Calculated properties

Q: What does r2SCAN+U give for orthorhombic manganese tris(metaphosphate) (Pccn)?
A: The ΔE_hull is 0.0 meV per atom and the mass density is 2.90 g/cm³.